hybrid DFT (HSE06) gives Ca replacing B in zinc-blende BP (F$\bar{4}$3m, cubic) a distance from the Ca atom to its nearest neighbour, P (charge +1) of 2.38 Å, a displacement of the Ca atom from the lattice site (charge +1) of 0.87 Å, a distance from the Ca atom to its nearest neighbour, P (charge -1) of 2.45 Å and a displacement of the Ca atom from the lattice site (charge -1) of 0.84 Å.
DD-RSH-CAM predicts that Ca replacing Al in cubic AlP has a distance from the Ca atom to its nearest neighbour, P (charge +1) of 2.77 Å, a displacement of the Ca atom from the lattice site (charge +1) of 0.92 Å, a distance from the Ca atom to its nearest neighbour, P (charge 0) of 2.65 Å, a displacement of the Ca atom from the lattice site (charge 0) of 0.51 Å, a distance from the Ca atom to its nearest neighbour, P (charge -1) of 2.61 Å and a displacement of the Ca atom from the lattice site (charge -1) of 0.10 Å.